Calculated properties

CsRbMg2Bi2 (P4mm) by r²SCAN → wavenumber of the lowest-lying optical phonon at the Brillouin zone centre (negative if imaginary) 49.67 cm⁻¹
K5HCl4 (#166) by PBEsol → wavenumber of the lowest-lying optical phonon at the Brillouin zone centre (negative if imaginary) 45.09 cm⁻¹
Na2InAlS4 (#82) by PBEsol → wavenumber of the lowest-lying optical phonon at the Brillouin zone centre (negative if imaginary) 84.66 cm⁻¹, orientationally averaged electronic relative permittivity εr,∞ 4.429, directionally averaged long-wavelength refractive index 2.104, refractive index difference ne − no 0.009
TaHf5O12 (C2/m) by PET-OMat-S (machine-learned potential) → wavenumber of the lowest-lying optical phonon at the Brillouin zone centre (negative if imaginary) 69.26 cm⁻¹
Nb5Fe (P4/mmm) by PET-OMat-S (machine-learned potential) → wavenumber of the lowest-lying optical phonon at the Brillouin zone centre (negative if imaginary) 54.65 cm⁻¹
C10H12As2 (#2) by PET-OMat-S+D3(BJ) (machine-learned potential) → wavenumber of the lowest-lying optical phonon at the Brillouin zone centre (negative if imaginary) 40.73 cm⁻¹
Mn2O3 (manganese(III) oxide) (#148), (0001) plane strained biaxially by -3% by SevenNet-l3i5 (machine-learned potential) (remark: doubtful) → wavenumber of the lowest-lying optical phonon at the Brillouin zone centre (negative if imaginary) 55.25 cm⁻¹
Co2In (#194) by PET-OMat-S (machine-learned potential) → wavenumber of the lowest-lying optical phonon at the Brillouin zone centre (negative if imaginary) -96.53 cm⁻¹
YCo2Ga2 (#139) by PET-OMat-S (machine-learned potential) → wavenumber of the lowest-lying optical phonon at the Brillouin zone centre (negative if imaginary) 99.16 cm⁻¹
K3Rb3H4F2 (#5) by SevenNet-0 (machine-learned potential) → wavenumber of the lowest-lying optical phonon at the Brillouin zone centre (negative if imaginary) 41.83 cm⁻¹
Ni2CuAl (#123) by PBEsol → wavenumber of the lowest-lying optical phonon at the Brillouin zone centre (negative if imaginary) 185.5 cm⁻¹
Ca4Au4AlCd (#47) by PET-OMat-S (machine-learned potential) → wavenumber of the lowest-lying optical phonon at the Brillouin zone centre (negative if imaginary) 43.83 cm⁻¹